DFT results

PBEsol+SOC run on MgRh2Ta [P4/mmm, #123] (remark: doubtful: it relaxed to a cell whose proportions differ from the given one's by over 8%) finished: density of states within about 0.2 eV of the Fermi energy = 0.800 states/eV per atom, average Fermi velocity = 3.141 10⁵ m/s, elastic constant C11 = 151.3 GPa, elastic constant C12 = 174.7 GPa, elastic constant C13 = 132.2 GPa, elastic constant C33 = 178.9 GPa
r2SCAN run on V5W3 [P4/mmm] finished: density of states within about 0.2 eV of the Fermi energy = 1.097 states/eV per atom
r²SCAN+rVV10 run on MgHfPtZn [P42/mmc], +3.6% biaxial strain in the (001) plane, other dimensions held finished: density of states within about 0.2 eV of the Fermi energy = 0.447 states/eV per atom, strain energy per atom = 36.09 meV per atom, average in-plane normal stress (+ tensile, − compressive) = 8.706 GPa
optB88-vdW run on Mg2Ti5 [C2/m, #12], +2.25% [010] uniaxial strain finished: density of states within about 0.2 eV of the Fermi energy = 1.379 states/eV per atom
r2SCAN run on AlGe2Ni7 [I4/mmm, #139], in the Pt7AlGe2 lattice finished: density of states within about 0.2 eV of the Fermi energy = 0.819 states/eV per atom
r2SCAN run on CrCuPd6 [P4/mmm, #123] (remark: not the ground state) finished: density of states within about 0.2 eV of the Fermi energy = 1.272 states/eV per atom, spin polarization around the Fermi energy = 28.58 %, largest single-site spin moment (m_max) = 3.262 Bohr magnetons
r2SCAN run on CrIr6Sc [P4/mmm, #123], in the TiCrIr6 lattice finished: density of states within about 0.2 eV of the Fermi energy = 0.593 states/eV per atom
r²SCAN+rVV10 run on titanium(II) sulfide (TiS) [P-6m2, #187], ε_biax = +2.4% in the (11-20) plane, all other strains zero finished: density of states within about 0.2 eV of the Fermi energy = 0.166 states/eV per atom, average Fermi velocity = 2.319 10⁵ m/s
r2SCAN run on AlHf3 [Pm-3n, #223] finished: density of states within about 0.2 eV of the Fermi energy = 0.911 states/eV per atom, Hill shear modulus = 62.46 GPa, VRH Young's modulus = 158.0 GPa, elastic constant C11 = 218.6 GPa, elastic constant C12 = 58.94 GPa, elastic constant C44 = 52.98 GPa
PBEsol run on Ta4VMo [Amm2] finished: density of states within about 0.2 eV of the Fermi energy = 1.230 states/eV per atom
HSE06 run on Co2NbRu2Ti [Imm2, #44], biaxial ε∥ = +0.75%, (010) plane finished: density of states within about 0.2 eV of the Fermi energy = 0.847 states/eV per atom, strain energy per atom = 1.736 meV per atom, average in-plane normal stress (+ tensile, − compressive) = 2.604 GPa
r2SCAN run on AlAuZn2 [P4/mmm, #123] (remark: doubtful) finished: density of states within about 0.2 eV of the Fermi energy = 0.268 states/eV per atom, average Fermi velocity = 11.53 10⁵ m/s
PBEsol run on AlCo3Mo2 [Cmmm, #65] finished: density of states within about 0.2 eV of the Fermi energy = 0.805 states/eV per atom
PBEsol+SOC run on Mn3OsSi4Y2 [P-4m2, #115] finished: density of states within about 0.2 eV of the Fermi energy = 0.419 states/eV per atom, largest single-site spin moment (m_max) = 2.398 Bohr magnetons, maximum absolute site-resolved orbital moment m_orb = 0.108 Bohr magnetons
r2SCAN run on AgAu4Sb [C2/m, #12] finished: density of states within about 0.2 eV of the Fermi energy = 0.298 states/eV per atom
v2-sregTM run on IrMoNi3Ru3 [P-4m2, #115], in the MoIrCo3Ni3 lattice finished: density of states within about 0.2 eV of the Fermi energy = 0.969 states/eV per atom
r²SCAN+rVV10 run on niobium disulphide (NbS2) [R-3m, #166], -3% [11-20] uniaxial strain finished: density of states within about 0.2 eV of the Fermi energy = 0.555 states/eV per atom, average Fermi velocity = 4.728 10⁵ m/s, strain energy per atom = 8.255 meV per atom, uniaxial stress σ (positive in tension) = -4.607 GPa
HSEsol run on BaPd2As2 [C2/m], at 3 GPa (remark: doubtful) finished: density of states within about 0.2 eV of the Fermi energy = 0.342 states/eV per atom
r²SCAN+rVV10 run on Zr2NiGeSi [C2/m], +2.4% biaxial strain in the (001) plane finished: density of states within about 0.2 eV of the Fermi energy = 0.489 states/eV per atom
PBEsol run on BaSb [Fm-3m, #225] finished: density of states within about 0.2 eV of the Fermi energy = 1.471 states/eV per atom, average Fermi velocity = 3.900 10⁵ m/s, ΔE (vs. P-62m phase) = 309.1 meV per atom
r2SCAN run on Ga3Mg2Pd2 [C2/m, #12] finished: density of states within about 0.2 eV of the Fermi energy = 0.270 states/eV per atom
r²SCAN+SOC run on Mo3CAs [Cmcm], +1.5% biaxial strain in the (001) plane finished: density of states within about 0.2 eV of the Fermi energy = 0.753 states/eV per atom, strain energy per atom = 6.010 meV per atom, average in-plane normal stress (+ tensile, − compressive) = 4.525 GPa
TM run on CuFe2MoPt4 [P4/mmm, #123], biaxial ε∥ = +1.5%, (001) plane finished: density of states within about 0.2 eV of the Fermi energy = 0.618 states/eV per atom, spin polarization around the Fermi energy = -18.86 %, largest single-site spin moment (m_max) = 3.014 Bohr magnetons
r2SCAN run on Co4FeTi [F-43m, #216] (remark: doubtful) finished: density of states within about 0.2 eV of the Fermi energy = 0.889 states/eV per atom, spin polarization around the Fermi energy = -49.23 %, largest single-site spin moment (m_max) = 3.077 Bohr magnetons